DFT results

Within PBE0-D3(BJ)//ωB97X-D3(BJ), the gas-phase dissociative electron attachment e⁻ + MoPhF5 → MoF5 + Ph⁻ (remark: not checked against measurements) is found to have a reaction threshold energy from thermochemistry at 0 K of 0.48 eV.

Within r2SCAN on r2SCAN+rVV10 geometries, one He atom in amorphous HfAl2O5 (at one cell's lowest site, centred 2.37 Å from the nearest atom of the undisturbed glass, closest contact He to O 2.41 Å) (remark: not checked against measurements; a learned potential made the glass) is found to have a ΔE_sol (free gas → dissolved state, negative if exothermic) of 0.33 eV.

The reaction Al(CH3)3(g) → Al(CH3)2* + CH3* (dissociative adsorption; Al(CH3)2 goes to the As atom and CH3 to the Ga atom) at two bonded surface atoms (bare Ga and bare As) on clean GaAs(110) surface (surface cell area 1.35 nm²) was studied in HSE06-D3(BJ)//r2SCAN+rVV10 (remark: r2SCAN+rVV10 missed its lab check on barriers), where its activation barrier from the adsorbed state equals 0.25 eV, its relative energy of the transition state (zero = separated reactants) equals -1.17 eV and its barrier for the reverse reaction equals 0.38 eV.

Within ωB97X-D3(BJ), gaseous NiOF⁺ (quintet, cation of: fluorooxonickel) (remark: a ground state's spin is unsure) is found to have a zero-point energy of 0.076 eV.

Within r2SCAN-D4//ωB97X-D3(BJ), the gas-phase dissociative electron attachment e⁻ + SiMe2(OMe) → SiMe2⁻ + OCH3 (remark: not checked against measurements) is found to have a reaction threshold energy from thermochemistry at 0 K of 3.19 eV.

Within PBEsol, interstitial Mn (Mnᵢ) diffusion in zincite (ZnO) (path: the lowest for long-range travel, charge +2) (remark: a rival form or path lies close; the supercell may bias an open shell's anisotropy; not checked against measurements) is found to have a rate of change of the diffusion barrier with equibiaxial tensile strain in the (001) plane of -13 meV/%, a minimum strain derivative of the migration barrier over orientations, uniaxial stress along [100] (tensile strain positive) of -36 meV/% and a largest (most positive) strain coefficient of the migration energy among orientations, under uniaxial tension along [100] of 20 meV/%.

Within r2SCAN+rVV10, the reaction Ge2H6(g) → Ge2H5* + H* (dissociative adsorption) at the two atoms of one dimer (bare Si and bare Si) on (001)-oriented Si with an otherwise Cl-saturated 2×1 surface reconstruction (2.36 nm² surface cell) is found to have a newly formed Ge–Si bond distance in the final state of 2.40 angstrom and a newly formed H–Si bond distance in the final state of 1.49 angstrom.

Within r2SCAN-D4//ωB97X-D3(BJ), gaseous Rh(Me-amd)(cod) (name: (1,5-cyclooctadiene)(N,N'-dimethylacetamidinato)rhodium) (remark: not checked against measurements; the ion is at best metastable) is found to have an electron affinity (adiabatic) of -0.24 eV and a vertical detachment energy (VDE) of the anion of 0.59 eV.

Within harmonic transition-state theory on optB88-vdW//rev-vdW-DF2, the elementary step CH₃NCH₂* + * → CH₃NCH* + H* on Mo(111) (remark: the same calculation in rev-vdW-DF2 missed its lab check on barriers) is found to have a log10(k_1/s⁻¹), forward step, T = 200 °C of 8.7, a log10(k_1/s⁻¹), forward step, T = 300 °C of 9.5, a log10(k_1/s⁻¹), forward step, T = 400 °C of 10.1, a 300 °C reverse rate constant per site at unit coverages, log10(k/s⁻¹) of 7.2 and a base-10 logarithm of the reactive sticking coefficient at 300 °C of 0.0.

Within PBE0-D3(BJ), the gas-phase reaction GaMe2(OtBu) → GaMe2(OH) + Me2C=CH2 (remark: not checked against measurements) is found to have a ΔH‡ (298 K), one step of 243.2 kJ/mol and a one-step activation entropy at 298 K and 1 bar of 14 J/(mol K).

the aqueous reaction H2O + H16OSi10 (SMILES O[Si]12[SiH2][SiH]3[SiH2][SiH]([SiH2][SiH]([SiH2]3)[SiH2]1)[SiH2]2) → H18O2Si10 (SMILES O[Si]1(O)[SiH2][SiH]2[SiH2][SiH]([SiH3])[SiH2][SiH]([SiH2]2)[SiH2]1) (solutes in molecular (undissociated) form, 1 M in pure water, implicit solvation only) was studied in DLPNO-CCSD(T)/CBS//B3LYP-D4 plus ωB97M-V/SMD solvation (remark: checked against only a few measurements), where its free-energy change ΔG from reactants to products at 25 °C equals -49.3 kJ/mol.

the gas-phase reaction HfBr4 + NH3 → HfBr3(NH2) + HBr was studied in PBE0-D3(BJ), where its size of the imaginary frequency along the reaction coordinate at the transition state equals 148 cm⁻¹, its N-H distance of the breaking bond at the TS equals 1.592 angstrom, its Hf-Br distance of the breaking bond at the TS equals 3.496 angstrom, its Br···H separation in the TS structure for the nascent bond equals 1.531 angstrom and its Hf···N separation in the TS structure for the nascent bond equals 2.051 angstrom.

Within r²SCAN, interstitial La in amorphous Ga₂O₃ (q = +3, average of the lowest-energy sites of the cells) (remark: a learned potential made the glass) is found to have a Bader partial charge of lanthanum of 2.23 e and a M_tot of 0 Bohr magnetons.

Cu migration by the interstitial mechanism in θ-Al2O3 (C2/m) (path: the lowest for long-range travel along one line, charge +1) was studied in r²SCAN (remark: not checked against measurements), where its migration barrier equals 0.07 eV, its activation volume for migration (positive when the barrier increases with pressure) equals -0.4 Å3, its rate of change of the diffusion barrier with equibiaxial tensile strain in the (001) plane equals 9 meV/% and its strain derivative of the migration barrier for uniaxial stress along [100] (tensile strain positive) equals -2 meV/%.

The reaction [C2H3O2]* + Hf(NMe2)4 → NMe2* + [C2H3O2]Hf(NMe2)3* (Hf(NMe2)4 = tetrakis(dimethylamido)hafnium) at a full inhibitor layer of acetic acid (bound by AcOH → C2H3O2* + ½ H2; 6.8 per nm²), less one molecule per cell, on Co(0001) (clean surface) (surface cell area 1.47 nm², p = 10 Pa) was studied in transition-state theory on r2SCAN+rVV10 (remark: not checked against measurements; an upper limit; from a constrained structure, not a true saddle; the true top may be higher; with estimated vibrations), where its log10 of the first-order pre-exponential factor for reaction of the adsorbed species in s⁻¹ at 250 °C equals 9.9 and its log10 of the first-order rate constant for reaction of the adsorbed species, in s⁻¹, at 250 °C equals -7.5.

Within optB88-vdW//r2SCAN+rVV10, bis(ethylcyclopentadienyl)ruthenium adsorbed on a full inhibitor layer of bis(dimethylamino)dimethylsilane (bound by SiMe2(NMe2)2 → SiC6H17N2* + ½ H2; 1.9 per nm²), less one molecule per cell, on Ru(0001) (clean surface) (1.57 nm² surface unit cell) (remark: not checked against measurements) is found to have an adsorption energy for molecular (undissociated) adsorption, negative if favorable of -1.32 eV.

An O atom (bonded to 1 Ga and 2 Zn; to 2 Ga and 2 Zn without the defect; 2.67 Å from the defect) at an O vacancy holding two H (charge +2; as one H on metal and a hydroxyl; the missing O was bonded to 2 Ga and 2 Zn; nearest metals Ga at 1.8 Å, Zn at 2.2 Å, Ga at 2.3 Å, Zn at 2.5 Å and Ga at 3.2 Å) in a-GaZnO (Ga:Zn = 5:1) was studied in r²SCAN (remark: not checked against measurements; a learned potential made the glass; without the cell's charged background, about 0.2 eV higher per unit of positive charge; with the core hole its sign may differ), where its O 1s BE shift (initial state only) vs. mean O BE of the defect-free film equals -0.70 eV and its initial-state ΔBE(O 1s) vs. the same atom without the defect equals -0.16 eV.

Within HSE06 on r2SCAN geometries, an O vacancy (charge +1; the missing O was bonded to 1 In, 1 Ga and 2 Zn; nearest metals Ga at 1.8 Å, In at 2.3 Å, Zn at 2.3 Å, Zn at 2.5 Å and Zn at 3.4 Å) in amorphous In-Ga-Zn-O (In:Ga:Zn = 4:1:1) (remark: not checked against measurements; a learned potential made the glass; it may ionize in a larger cell; this form is never the stable one in HSE06) is found to have a standard deviation σ of the entire In, Ga and H hyperfine pattern in ESR of 69.5 mT, an overall ESR hyperfine broadening from In, Ga and H nuclei (standard deviation σ, single dominant nucleus excluded) of 31.1 mT and a spin delocalization (participation ratio, fraction of the ~170-atom cell) of 0.039.

a freestanding HfO₂ membrane with (111) faces and 5 cation layers, derived from the polar oIII polymorph (Pca2_1) (polar axis along c, under +3% biaxial strain, clean surfaces) was studied in r2SCAN+rVV10 (remark: not checked against measurements; the k-mesh can miss a band edge), where its electron affinity (EA) based on the bulk conduction band edge, on the face with positive polarisation charge equals 1.91 eV and its depth of the bulk conduction band minimum below the vacuum level of the negative polar face equals 2.72 eV.

Within ωB97M-V/SMD//B3LYP-D4, the aqueous cleavage of the Si-N bond of Si(NH2)2F-NHSiH3 (a cluster model of silicon nitride) by HCl (3 further explicit waters, etchant at 1 mol/L, its parts already together, associative path) (remark: this method missed its lab check; probably overstates the barrier, as another protonated group would leave first; ωB97M-V's Si-N barriers are far below those from measured etch rates) is found to have a gas-phase electronic contribution to ΔG‡ at 25 °C of 58.4 kJ/mol, a solvation contribution to the Gibbs free energy of activation (implicit solvent, 25 °C) of 77.0 kJ/mol, a ΔZPVE term in ΔG‡ (25 °C) of -15.7 kJ/mol, a finite-temperature enthalpy correction to the Gibbs free energy barrier (without ZPVE) at 25 °C of 3.1 kJ/mol and an entropic contribution (−TΔS‡) to the Gibbs free energy of activation at 25 °C of -7.8 kJ/mol.

Within DD-PBE0, a-Ga-Zn-O (Ga:Zn = 1:2) containing an O_i defect (site forming a peroxide in charge state 0, one O bonded to Ga (1.89 Å) and Zn (1.98 Å), the other to two Zn (1.96 and 1.98 Å)) (remark: a learned potential made the glass; not checked against measurements, and a related check on crystals missed; one site in one model) is found to have a (−2/0) charge transition level below the CBM of 1.82 eV and a (−2/0) charge transition level above the VBM of 2.32 eV.

The reaction PH3(g) + H* → PH2* + H2(g) (exchange with a surface group; the two bonds swap partners) at a surface Ge atom next to Ge on H/Si(001)-(2×1) (surface cell area 2.36 nm²) was studied in ωB97M-V//r2SCAN+rVV10 with a CCSD(T) cluster correction (remark: not checked against measurements), where its adsorption energy prior to reaction, negative for binding equals -0.27 eV, its net reaction energy including product desorption, from separated reactants to separated products equals -0.29 eV, its pre-desorption reaction energy, from separated reactants to adsorbed products equals -0.33 eV and its desorption energy of the gas-phase product equals 0.05 eV.

An O atom (bonded to 4 In; 3.97 Å from the defect) at interstitial H (charge -1; as a hydroxyl; nearest metals In at 2.6 Å, In at 2.6 Å, In at 2.8 Å, In at 2.9 Å and In at 3.0 Å) in amorphous In-Ga-Zn-O (In:Ga:Zn = 10:1:1) was studied in HSE06 on r2SCAN geometries (remark: such values missed their lab check; a learned potential made the glass; it may ionize in a larger cell; metals trap two of the electrons, and in HSE06 such forms are almost never as stable as charge +1; includes a lasting rearrangement of the glass), where its electric quadrupole coupling constant C_Q of the O-17 nucleus equals 2.20 MHz.

[Pb(NH₃)₃(H₂O)₂]^2+ + NH₃ <=> [Pb(NH₃)₄(H₂O)]^2+ + H₂O (aqueous) was studied in PBE0-D3(BJ)/SMD//B3LYP-D4 with 12 explicit outer waters (remark: the same calculation in ωB97M-V/SMD missed its lab check; the method's mean absolute error on like measurements is 2.2 log units), where its log₁₀ K_bind (25 °C) equals -0.2.

An O atom (bonded to 3 Ga at 1.84 to 1.96 Å) in a-InGaZnO₄ (defect-free, melt-quenched sample 7) was studied in r2SCAN with semicore states (remark: such values missed their lab check; a learned potential made the glass), where its electric quadrupole coupling constant C_Q of the O-17 nucleus equals 4.84 MHz.

Ir1 Sn1 Y1 (Pnma) (r2SCAN cell and atomic positions, with c > a > b) was studied in LAK, where its ballistic conductance per unit area across the (001) plane equals 0.280 ×10¹⁵ S/m², its ballistic conductance per unit area across the (100) plane equals 0.480 ×10¹⁵ S/m², its ballistic conductance per unit area across the (010) plane equals 0.436 ×10¹⁵ S/m², its ballistic conductance per unit area across the (110) plane equals 0.473 ×10¹⁵ S/m², its ballistic conductance per unit area across the (101) plane equals 0.438 ×10¹⁵ S/m² and its ballistic conductance per unit area across the (011) plane equals 0.406 ×10¹⁵ S/m².

A substitutional F dopant in cubic diamond (C) (charge 0, spin 3/2, about C3v symmetry, nucleus: C with 3 C at 1.47 to 1.48 Å, with the most spin, mean of 3 alike) was studied in DD-PBE0 on HSE06 geometries (remark: a state with opposed spins is lower; not HSE06's ground state), where its A_iso(¹³C) equals 50.3 MHz, its anisotropic ¹³C HFC A_aniso (A∥ = A_iso + 2A_aniso) equals 27.6 MHz and its Voronoi spin population of the atom equals 0.692 electrons.

A Cl interstitial in Cu (Fm3̄m) was studied in PBEsol (remark: not checked against measurements; may not be converged with the cell's size), where its formation energy relative to the most stable Cl site equals 2.47 eV.

charge-compensated Ba-doped tetragonal ZrO₂ (P42/nmc) with Ba on 3.12% of cation sites and vacancies on 1.56% of O sites (ε_xx = ε_yy = -3% referred to the polar phase's (111) plane, this phase's own lowest-energy orientation, one SQS realization, Zr₃₁BaO₆₃) was studied in PBEsol (remark: the same calculation in r2SCAN+rVV10 missed its lab check; the tetragonal cell is distorted, and is tetragonal only on average), where its relative energy (polar Pca2_1 film = 0) equals -45.5 meV per formula unit.

Within r2SCAN + harmonic transition-state theory, a near-interface Si dangling bond backed by three Si, Al₂O₃ on Si(001) (0.9 Å into the Si from interface 1, the upper (001) face of Si against Al2O3, total charge 0, reaction: Si-H + H2O → Si-OH + H2) (remark: one path at one site in one model; a route with other bond changes is lower; only H's modes are counted; no tunnelling; not checked against measurements) is found to have a H/D KIE for the forward step at 125 °C of 4.4, a H/D KIE for the forward step at 400 °C of 2.6, a H/D KIE for the reverse step at 125 °C of 2.3 and a H/D KIE for the reverse step at 400 °C of 2.1.

Within harmonic transition-state theory on optB88-vdW//rev-vdW-DF2, the reaction Ir(cyclo[CH2CHCHCHCHCH])(MeCp)* → Ir(MeCp)* + cyclo[CH2CHCHCHCHCH]* on Ir(211) (remark: the same calculation in rev-vdW-DF2 missed its lab check on barriers; a pose with a barely broken bond is lower; an earlier saddle may be higher) is found to have a log10(k_1/s⁻¹), forward step, T = 200 °C of 12.9, a log10(k_1/s⁻¹), forward step, T = 300 °C of 12.9 and a log10(k_1/s⁻¹), forward step, T = 400 °C of 12.8.

Within RPBE//rev-vdW-DF2, CH₃C* → CH₃* + C* on Rh(111) (remark: not checked against measurements) is found to have a reaction energy relative to isolated adsorbed species, without coadsorbate interactions of 1.18 eV.